Computed values

non-crystalline Al2O3 with 7.2 surface OH groups per square nanometer, reaction O-H* + MoO2Cl2 → O-MoO2Cl* + HCl at a full inhibitor layer of pinacolborane (bound by HBpin + H* → BC6H12O2* + H2; 2.7 per nm²), less one molecule per cell,, at a gas pressure of 10 Pa, in a 1.11 nm² simulation cell by transition-state theory on r2SCAN+rVV10 (remark: not checked against measurements; one patch of a glass that a learned potential made; other bonds change too; the slab has a lower form; with estimated vibrations) → lg(r_net / s⁻¹) per site, competing pathways excluded, T = 250 °C 3.9, lg(r_net / s⁻¹) per site, competing pathways excluded, T = 400 °C 3.1, lg(r_net / s⁻¹) per site, competing pathways excluded, T = 550 °C 2.4
Si(100)-(2×1), with one OH and one H on each dimer, and every OH on the same side of the row, reaction O-H* + Hf(NEtMe)4 → O-Hf(NEtMe)3* + HNEtMe (Hf(NEtMe)4 = tetrakis(ethylmethylamido)hafnium), 1.18 nm² cell, gas at 10 Pa by transition-state theory on ωB97M-V//r2SCAN+rVV10 (remark: r2SCAN+rVV10 missed its lab check on sticking probabilities; an upper limit; crowded by its periodic images; no saddle was found) → lg(r_net / s⁻¹) per site, competing pathways excluded, T = 150 °C 4.1, lg(r_net / s⁻¹) per site, competing pathways excluded, T = 250 °C 4.1, lg(r_net / s⁻¹) per site, competing pathways excluded, T = 350 °C 4.0, lg(r_net / s⁻¹) per site, competing pathways excluded, T = 450 °C 4.0
amorphous HfO2 with 6.7 F per nm², reaction MoO2Cl2 → MoO2Cl* + Cl* (with one of the surface's O pulled off it and onto the Mo in the product's settled form), 1.19 nm² cell, gas at 10 Pa by transition-state theory on optB88-vdW//r2SCAN+rVV10 (remark: r2SCAN+rVV10 missed its lab check on sticking probabilities; includes a rearrangement of the surface; one patch of a glass that a learned potential made; the product can fall back, so it assumes a further step that takes 1 s; the slab has a lower form) → lg(r_net / s⁻¹) per site, competing pathways excluded, T = 150 °C 4.3, lg(r_net / s⁻¹) per site, competing pathways excluded, T = 250 °C 3.1, lg(r_net / s⁻¹) per site, competing pathways excluded, T = 350 °C 0.5, lg(r_net / s⁻¹) per site, competing pathways excluded, T = 450 °C -1.3
clean Cu(111) surface, reaction C2H5S2* → C2H5S* + S* at a full inhibitor layer of 1,2-ethanedithiol (bound by ethanedithiol → C2H5S2* + ½ H2; 6.1 per nm²), 1.48 nm² supercell by transition-state theory on rev-vdW-DF2//r2SCAN+rVV10 (remark: r2SCAN+rVV10 missed its lab check on layers' densities and losses; a surface atom is also pulled from its site; the product can fall back, so it assumes a further step that takes 1 s; the products may lie far above their lowest places; with estimated vibrations) → lg(r_net / s⁻¹) per site, competing pathways excluded, T = 150 °C -7.4, lg(r_net / s⁻¹) per site, competing pathways excluded, T = 250 °C -6.0, lg(r_net / s⁻¹) per site, competing pathways excluded, T = 350 °C -5.1, lg(r_net / s⁻¹) per site, competing pathways excluded, T = 450 °C -4.4
hydroxylated wurtzite ZnO(0001) (5.6 bridging OH/nm²), reaction Hf(NMe2)4 → Hf(NMe2)3* + NMe2* (Hf(NMe2)4 = tetrakis(dimethylamido)hafnium) at a full inhibitor layer of aniline (bound by aniline + OH* → C6H6N* + H2O; 4.9 per nm²), at a gas pressure of 10 Pa, in a 1.44 nm² simulation cell by transition-state theory on HSE06-D3(BJ)//r2SCAN+rVV10 (remark: not checked against measurements; from a constrained structure, not a true saddle; the final products' energy is unknown; the polar slab has an unscreened field; with estimated vibrations) → lg(r_net / s⁻¹) per site, competing pathways excluded, T = 150 °C -95.9, lg(r_net / s⁻¹) per site, competing pathways excluded, T = 250 °C -79.0, lg(r_net / s⁻¹) per site, competing pathways excluded, T = 350 °C -67.6
clean Ru(0001) surface, reaction Hf(NMe2)4 → Hf(NMe2)3* + NMe2* (Hf(NMe2)4 = tetrakis(dimethylamido)hafnium) at a full inhibitor layer of 1-octanethiol (bound by OctSH → C8H17S* + ½ H2; 5.7 per nm²), less one molecule per cell,, at a gas pressure of 10 Pa, in a 1.57 nm² simulation cell by transition-state theory on r2SCAN+rVV10 (remark: not checked against measurements; from a constrained structure, not a true saddle; the final products' energy is unknown; the inhibitors move aside, over an unknown barrier; the reference layer relaxed to a lower form; with estimated vibrations) → lg(r_net / s⁻¹) per site, competing pathways excluded, T = 150 °C -58.0, lg(r_net / s⁻¹) per site, competing pathways excluded, T = 250 °C -48.2, lg(r_net / s⁻¹) per site, competing pathways excluded, T = 350 °C -41.5
clean W(110) surface, reaction [C4H9S]* + SiH3(NiPr2) → NiPr2* + [C4H9S]SiH3 (SiH3(NiPr2) = (diisopropylamino)silane) at a full inhibitor layer of butanethiol (bound by BuSH → C4H9S* + ½ H2; 6.1 per nm²), at a gas pressure of 10 Pa, in a 1.48 nm² simulation cell by transition-state theory on optB88-vdW//r2SCAN+rVV10 (remark: not checked against measurements; from a constrained structure, not a true saddle; the final products' energy is unknown; with estimated vibrations) → lg(r_net / s⁻¹) per site, competing pathways excluded, T = 150 °C -94.9, lg(r_net / s⁻¹) per site, competing pathways excluded, T = 250 °C -77.1, lg(r_net / s⁻¹) per site, competing pathways excluded, T = 350 °C -65.0
bare TiN(100), reaction [C4H9S]* + NiCp2 → C5H5* + [C4H9S]Ni(C5H5) (NiCp2 = bis(cyclopentadienyl)nickel) at a full inhibitor layer of butanethiol (bound by BuSH → C4H9S* + ½ H2; 5.6 per nm²), 1.78 nm² cell, gas at 10 Pa by transition-state theory on rev-vdW-DF2//r2SCAN+rVV10 (remark: not checked against measurements; from a constrained structure, not a true saddle; the final products' energy is unknown; the reference layer relaxed to a lower form; with estimated vibrations) → lg(r_net / s⁻¹) per site, competing pathways excluded, T = 150 °C -62.5, lg(r_net / s⁻¹) per site, competing pathways excluded, T = 250 °C -50.5, lg(r_net / s⁻¹) per site, competing pathways excluded, T = 350 °C -42.3
non-crystalline SiO2 with 4.1 surface OH groups per square nanometer, reaction O-H* + AlH3(NMe3) → O-AlH2(NMe3)* + H2 (AlH3(NMe3) = trihydrido(trimethylamine)aluminium) at a full inhibitor layer of (dimethylamino)trimethylsilane (bound by SiMe3(NMe2) + H* → SiC3H9* + C2H7N; 2.8 per nm²), at a gas pressure of 10 Pa, in a 1.45 nm² simulation cell by transition-state theory on ωB97M-V//r2SCAN+rVV10 (remark: not checked against measurements; one patch of a glass that a learned potential made; the slab has a lower form; with estimated vibrations) → lg(r_net / s⁻¹) per site, competing pathways excluded, T = 150 °C -9.7, lg(r_net / s⁻¹) per site, competing pathways excluded, T = 250 °C -8.0, lg(r_net / s⁻¹) per site, competing pathways excluded, T = 350 °C -6.8
clean Mo(110) surface, reaction Si(OH)(OtBu)3 → Si(OH)(OtBu)2* + OtBu* (Si(OH)(OtBu)3 = tris(tert-butoxy)(hydroxy)silane) at a full inhibitor layer of aniline (bound by aniline → C6H6N* + ½ H2; 2.6 per nm²), less one molecule per cell,, at a gas pressure of 10 Pa, in a 1.54 nm² simulation cell by transition-state theory on rev-vdW-DF2//r2SCAN+rVV10 (remark: not checked against measurements; the product can fall back, so it assumes a further step that takes 1 s; with estimated vibrations) → lg(r_net / s⁻¹) per site, competing pathways excluded, T = 150 °C -20.0, lg(r_net / s⁻¹) per site, competing pathways excluded, T = 250 °C -18.7, lg(r_net / s⁻¹) per site, competing pathways excluded, T = 350 °C -18.4
hydroxyl-covered hexagonal La2O3(0001) (OH coverage 10.0 nm⁻²), reaction Ru(tmm)(CO)3 → RuC7H6O3* (in which the surface's O-H bond parts; Ru(tmm)(CO)3 = tricarbonyl(trimethylenemethane)ruthenium) at a full inhibitor layer of butanethiol (bound by BuSH + OH* → C4H9S* + H2O; 5.8 per nm²), at a gas pressure of 10 Pa, in a 1.20 nm² simulation cell by transition-state theory on r2SCAN+rVV10 (remark: not checked against measurements; from a constrained structure, not a true saddle; the final products' energy is unknown; the slab has a lower form; the surface has many forms, and lower ones may exist; with estimated vibrations) → lg(r_net / s⁻¹) per site, competing pathways excluded, T = 150 °C -64.1, lg(r_net / s⁻¹) per site, competing pathways excluded, T = 250 °C -52.1, lg(r_net / s⁻¹) per site, competing pathways excluded, T = 350 °C -43.9
disordered RuO2/Ru(0001) with 3.8 OH nm⁻², a stand-in for ruthenium's native oxide, reaction O-H* + Ta(NMe2)5 → O-Ta(NMe2)4* + HNMe2 (Ta(NMe2)5 = pentakis(dimethylamido)tantalum), at a gas pressure of 10 Pa, in a 1.57 nm² simulation cell by transition-state theory on optB88-vdW//r2SCAN+rVV10 (remark: r2SCAN+rVV10 missed its lab check on sticking probabilities; a structure isn't fully relaxed; its electronic state is in doubt; one patch of a glass that a learned potential made) → lg(r_net / s⁻¹) per site, competing pathways excluded, T = 150 °C 4.1, lg(r_net / s⁻¹) per site, competing pathways excluded, T = 250 °C 4.1, lg(r_net / s⁻¹) per site, competing pathways excluded, T = 350 °C 4.0, lg(r_net / s⁻¹) per site, competing pathways excluded, T = 450 °C 4.0
H-terminated Si0.5Ge0.5(100)-(2×1) (one H per dimer atom), reaction Si-H* + HfCp(NMe2)3 → Si-NMe2* + HfH(C5H5)(NMe2)2 (HfCp(NMe2)3 = (cyclopentadienyl)tris(dimethylamido)hafnium), at a gas pressure of 10 Pa, in a 1.22 nm² simulation cell by transition-state theory on r2SCAN+rVV10 (remark: this method missed its lab check on sticking probabilities; one random arrangement of the alloy; with estimated vibrations) → lg(r_net / s⁻¹) per site, competing pathways excluded, T = 150 °C -6.9, lg(r_net / s⁻¹) per site, competing pathways excluded, T = 250 °C -6.1, lg(r_net / s⁻¹) per site, competing pathways excluded, T = 350 °C -5.5, lg(r_net / s⁻¹) per site, competing pathways excluded, T = 450 °C -5.0
amorphous WO3 with 4.1 OH per nm² (a model of tungsten's native oxide), reaction C4H10O3P* + H* → BuPO3H2 at a full inhibitor layer of butylphosphonic acid (bound by BuPO3H2 + OH* → PC4H10O3* + H2O; 1.4 per nm²), 1.46 nm² cell by transition-state theory on ωB97M-V//r2SCAN+rVV10 (remark: r2SCAN+rVV10 missed its lab check on layers' densities and losses; one patch of a glass that a learned potential made; the reference surface relaxed to a lower form) → lg(r_net / s⁻¹) per site, competing pathways excluded, T = 150 °C -9.7, lg(r_net / s⁻¹) per site, competing pathways excluded, T = 250 °C -3.8, lg(r_net / s⁻¹) per site, competing pathways excluded, T = 350 °C 0.2, lg(r_net / s⁻¹) per site, competing pathways excluded, T = 450 °C 3.0
hydroxylated monoclinic ZrO2(-111), with 4.5 bridging OH per nm², reaction [C4H8O]H* + MoCl5 → [C4H8O]MoCl4* + HCl at a full inhibitor layer of butanal (bound by butanal + H* → C4H9O*; 3.0 per nm²), less one molecule per cell,, 1.33 nm² cell, gas at 10 Pa by transition-state theory on optB88-vdW//r2SCAN+rVV10 (remark: not checked against measurements; other bonds change too; with estimated vibrations) → lg(r_net / s⁻¹) per site, competing pathways excluded, T = 250 °C 4.1, lg(r_net / s⁻¹) per site, competing pathways excluded, T = 400 °C 4.1, lg(r_net / s⁻¹) per site, competing pathways excluded, T = 550 °C 4.0